formula & space group & functional & result \\
\hline
P3 Y4 & #166 & phonons alone in r2SCAN, at 300 K & r2SCAN electron mean free path at 300 K, including any spin-orbit correction 14.2 nm; phonon-limited electrical resistivity at 300 K 30.49 μΩ cm \\
Ac1 Al5 Ir2 & #71 & the Boltzmann equation for a metal (on r2SCAN's electron-phonon coupling, with PBEsol's spin-orbit correction) & r2SCAN electron mean free path at 300 K, including any spin-orbit correction 6.3 nm; phonon-limited electrical resistivity at 300 K 30.41 μΩ cm; r2SCAN resistivity of a square wire of width 8 nm at 300 K, including any spin-orbit correction 32.4 μΩ cm; r2SCAN Drude scattering time τ of electrons at 300 K, including any SOC correction 8.6 fs; ratio of worst-direction to best-direction resistivity in r2SCAN, after any SOC correction 2.27; r2SCAN electron-phonon resistivity at 300 K in the lowest-resistivity direction, including any SOC correction 20.90 μΩ cm \\
Au1 Mg2 & #140 & the Boltzmann equation for a metal (on r2SCAN's electron-phonon coupling, with PBEsol's spin-orbit correction) & r2SCAN electron mean free path at 300 K, including any spin-orbit correction 18.3 nm; intrinsic (phonon-limited) resistivity ρ$_e$-ph at T = 300 K (r²SCAN plus SOC correction, if any) 7.43 μΩ cm; r2SCAN resistivity of a square wire of width 8 nm at 300 K, including any spin-orbit correction 23.0 μΩ cm; Drude transport lifetime τ$_{tr}$ at T = 300 K 15.2 fs; ratio of worst-direction to best-direction resistivity in r2SCAN, after any SOC correction 1.33; r2SCAN electron-phonon resistivity at 300 K in the lowest-resistivity direction, including any SOC correction 6.82 μΩ cm \\
Cu1 Ge3 Y2 & #69 & phonons alone in r2SCAN, at 300 K & r2SCAN electron mean free path at 300 K, including any spin-orbit correction 6.1 nm; intrinsic (phonon-limited) resistivity ρ$_e$-ph at T = 300 K (r²SCAN plus SOC correction, if any) 50.74 μΩ cm \\
N5 Ti4 & #87 & phonons alone in r2SCAN, at 300 K & r2SCAN electron mean free path at 300 K, including any spin-orbit correction 2.9 nm; intrinsic (phonon-limited) resistivity ρ$_e$-ph at T = 300 K (r²SCAN plus SOC correction, if any) 76.22 μΩ cm \\
Hf$_2$TlC MAX phase & - & the Boltzmann equation for a metal (on r2SCAN's electron-phonon coupling, with PBEsol's spin-orbit correction) & r2SCAN electron mean free path at 300 K, including any spin-orbit correction 17.5 nm; phonon-limited electrical resistivity at 300 K 13.02 μΩ cm; r2SCAN resistivity of a square wire of width 8 nm at 300 K, including any spin-orbit correction 19.9 μΩ cm; r2SCAN Drude scattering time τ of electrons at 300 K, including any SOC correction 23.3 fs; ratio of worst-direction to best-direction resistivity in r2SCAN, after any SOC correction 8.51; r2SCAN electron-phonon resistivity at 300 K in the lowest-resistivity direction, including any SOC correction 9.19 μΩ cm \\
MgSc2S3 & P-3m1 & phonons alone in r2SCAN, at 300 K & r2SCAN electron mean free path at 300 K, including any spin-orbit correction 4.3 nm; phonon-limited electrical resistivity at 300 K 70.18 μΩ cm \\
Sc5SiTe5 & C2/m & the Boltzmann equation for a metal (on r2SCAN's electron-phonon coupling, with PBEsol's spin-orbit correction) & r2SCAN electron mean free path at 300 K, including any spin-orbit correction 10.0 nm; phonon-limited electrical resistivity at 300 K 38.49 μΩ cm; r2SCAN resistivity of a square wire of width 8 nm at 300 K, including any spin-orbit correction 55.7 μΩ cm; r2SCAN Drude scattering time τ of electrons at 300 K, including any SOC correction 20.3 fs; ratio of worst-direction to best-direction resistivity in r2SCAN, after any SOC correction 1.24; r2SCAN electron-phonon resistivity at 300 K in the lowest-resistivity direction, including any SOC correction 34.52 μΩ cm \\